DFT results

## the reaction NBN* → BN* + N* on Ir(211)
harmonic transition-state theory on rev-vdW-DF2 results
remark: this method missed its lab check on barriers; the barrier may be too low, as DFT didn't follow the whole path
log10 of the forward rate constant in s⁻¹ (200 °C): 7.0
log10 of the forward rate constant in s⁻¹ (300 °C): 8.1
log10 of the forward rate constant in s⁻¹ (400 °C): 8.8
log10 of the backward rate constant in s⁻¹ (300 °C, per site at unit coverages): -1.1

## the reaction Zn(C2H5)2* + MoO2F2* → Zn(C2H5)2F* + MoO2F* on Mo(110)
harmonic transition-state theory on rev-vdW-DF2 results
remark: this method missed its lab check on barriers; a lower path, on which other bonds change too, may exist; only an estimate, as no saddle converged
log10 of the forward rate constant in s⁻¹ (200 °C, per site at unit coverages): 6.8
log10 of the forward rate constant in s⁻¹ (300 °C, per site at unit coverages): 8.0
log10 of the forward rate constant in s⁻¹ (400 °C, per site at unit coverages): 8.9

## reaction Ru(acac)2(CO)* → Ru(acac)2* + CO* on Ru(0001), acac: acetylacetonate
harmonic transition-state theory on rev-vdW-DF2 results
remark: this method missed its lab check on barriers
log10 of the forward rate constant in s⁻¹ (200 °C): 8.7
log10 of the forward rate constant in s⁻¹ (300 °C): 9.5
log10 of the forward rate constant in s⁻¹ (400 °C): 10.1
log10 of the backward rate constant in s⁻¹ (300 °C, per site at unit coverages): 9.1

## reaction Rh(MeCp)(chd)* → Rh(cyclo[CH2CHCHCHCHCH])(MeCp)* + H* on Rh(211), chd: 1,3-cyclohexadiene
harmonic transition-state theory on RPBE//rev-vdW-DF2 results
remark: DFT didn't follow the whole path
log10 of the forward rate constant in s⁻¹ (200 °C): 12.7
log10 of the forward rate constant in s⁻¹ (300 °C): 12.8
log10 of the forward rate constant in s⁻¹ (400 °C): 12.8
log10 of the reaction probability per collision from the gas (300 °C): -5.2

## cleavage of Al(CH3)Cl* into AlCl* and CH3* on γ-TiAl(110) terminated by Al
harmonic transition-state theory on r²SCAN+rVV10//rev-vdW-DF2 results
remark: the same calculation in rev-vdW-DF2 missed its lab check on barriers; the slab's lower magnetic state isn't used
log10 of the forward rate constant in s⁻¹ (200 °C): 7.9
log10 of the forward rate constant in s⁻¹ (300 °C): 8.7
log10 of the forward rate constant in s⁻¹ (400 °C): 9.2
log10 of the backward rate constant in s⁻¹ (300 °C, per site at unit coverages): 11.7

## elementary step SiH3Cl* → SiH3* + Cl* over the silicon-terminated (021) facet of C49-phase TiSi2 (axis convention a < c < b)
harmonic transition-state theory on r²SCAN+rVV10//rev-vdW-DF2 results
remark: the same calculation in rev-vdW-DF2 missed its lab check on barriers; further bonds break past the saddle
log10 of the forward rate constant in s⁻¹ (200 °C): 11.5
log10 of the forward rate constant in s⁻¹ (300 °C): 11.6
log10 of the forward rate constant in s⁻¹ (400 °C): 11.7
log10 of the backward rate constant in s⁻¹ (300 °C, per site at unit coverages): -0.3
log10 of the reaction probability per collision from the gas (300 °C): -1.1

## the reaction AlHCl* → AlCl* + H* on Al/Ni-terminated NiAl(110)
harmonic transition-state theory on rev-vdW-DF2 results
remark: this method missed its lab check on barriers
log10 of the forward rate constant in s⁻¹ (200 °C): 12.8
log10 of the forward rate constant in s⁻¹ (300 °C): 12.8
log10 of the forward rate constant in s⁻¹ (400 °C): 12.9
log10 of the backward rate constant in s⁻¹ (300 °C, per site at unit coverages): 11.3

## surface dissociation step Al(C2H5)3Br* + * → Al(C2H5)3* + Br* on Al/Sc-terminated Al3Sc(111)
harmonic transition-state theory on RPBE//rev-vdW-DF2 results
remark: no saddle was found on the path
log10 of the forward rate constant in s⁻¹ (200 °C): 12.2
log10 of the forward rate constant in s⁻¹ (300 °C): 12.4
log10 of the forward rate constant in s⁻¹ (400 °C): 12.5
log10 of the backward rate constant in s⁻¹ (300 °C, per site at unit coverages): 11.3

## the reaction Co(CH3N(CH3)CH2CHN(CH3)CH3)* → Co* + CH3N(CH3)CH2CHN(CH3)CH3* on Co(0001)
harmonic transition-state theory on rev-vdW-DF2 results
remark: this method missed its lab check on barriers
log10 of the forward rate constant in s⁻¹ (200 °C): 3.6
log10 of the forward rate constant in s⁻¹ (300 °C): 5.2
log10 of the forward rate constant in s⁻¹ (400 °C): 6.4
log10 of the backward rate constant in s⁻¹ (300 °C, per site at unit coverages): 6.5

## dissociation of adsorbed SiHF2 into adsorbed SiHF and F on Mo/Si-terminated tetragonal MoSi2(110)
harmonic transition-state theory on RPBE//rev-vdW-DF2 results
log10 of the forward rate constant in s⁻¹ (200 °C): 6.0
log10 of the forward rate constant in s⁻¹ (300 °C): 7.3
log10 of the forward rate constant in s⁻¹ (400 °C): 8.2
log10 of the backward rate constant in s⁻¹ (300 °C, per site at unit coverages): 10.3

## surface dissociation step CH2CH* + * → CH2C* + H* on Al/Ir-terminated IrAl(110)
harmonic transition-state theory on rev-vdW-DF2 results
remark: this method missed its lab check on barriers
log10 of the forward rate constant in s⁻¹ (200 °C): 8.5
log10 of the forward rate constant in s⁻¹ (300 °C): 9.3
log10 of the forward rate constant in s⁻¹ (400 °C): 9.9
log10 of the backward rate constant in s⁻¹ (300 °C, per site at unit coverages): 7.5

## step NH(ad) + O(ad) → OH(ad) + N(ad) on the Si termination of IrSi(011) (axis convention b < a < c)
harmonic transition-state theory on optB88-vdW//rev-vdW-DF2 results
remark: the same calculation in rev-vdW-DF2 missed its lab check on barriers
log10 of the forward rate constant in s⁻¹ (200 °C, per site at unit coverages): 12.2
log10 of the forward rate constant in s⁻¹ (300 °C, per site at unit coverages): 12.3
log10 of the forward rate constant in s⁻¹ (400 °C, per site at unit coverages): 12.4
log10 of the backward rate constant in s⁻¹ (300 °C, per site at unit coverages): 8.1

## H-transfer step from adsorbed CH3NH to the Cu(111) surface, CH3NH* → CH2NH* + H*
harmonic transition-state theory on rev-vdW-DF2 results
remark: this method missed its lab check on barriers
log10 of the forward rate constant in s⁻¹ (200 °C): 3.0
log10 of the forward rate constant in s⁻¹ (300 °C): 4.8
log10 of the forward rate constant in s⁻¹ (400 °C): 6.1
log10 of the backward rate constant in s⁻¹ (300 °C, per site at unit coverages): 6.7

## reaction Rh(acac)2* → Rh(CH3C(O)CHC(CH2)O)(acac)* + H* on Si-terminated MnP-type RhSi(011) (axes b < a < c), acac: acetylacetonate
harmonic transition-state theory on rev-vdW-DF2 results
remark: this method missed its lab check on barriers
log10 of the forward rate constant in s⁻¹ (200 °C): 5.8
log10 of the forward rate constant in s⁻¹ (300 °C): 6.8
log10 of the forward rate constant in s⁻¹ (400 °C): 7.6
log10 of the backward rate constant in s⁻¹ (300 °C, per site at unit coverages): 10.3

## reaction Ti(N(CH3)2)2Cl2* → Ti(N(CH3)2)Cl2* + N(CH3)2* on N/Ti-terminated TiN(100)
harmonic transition-state theory on optB88-vdW//rev-vdW-DF2 results
remark: the same calculation in rev-vdW-DF2 missed its lab check on barriers
log10 of the forward rate constant in s⁻¹ (200 °C): -3.2
log10 of the forward rate constant in s⁻¹ (300 °C): -0.2
log10 of the forward rate constant in s⁻¹ (400 °C): 1.9
log10 of the backward rate constant in s⁻¹ (300 °C, per site at unit coverages): 6.5
log10 of the reaction probability per collision from the gas (300 °C): 0.0

## reaction Al(C2H5)2(acac)* → Al(C2H5)(acac)* + C2H5* on Al-terminated θ-CuAl2(001), acac: acetylacetonate
harmonic transition-state theory on rev-vdW-DF2 results
remark: this method missed its lab check on barriers
log10 of the forward rate constant in s⁻¹ (200 °C): 5.5
log10 of the forward rate constant in s⁻¹ (300 °C): 6.8
log10 of the forward rate constant in s⁻¹ (400 °C): 7.7
log10 of the backward rate constant in s⁻¹ (300 °C, per site at unit coverages): 4.1
log10 of the reaction probability per collision from the gas (300 °C): 0.0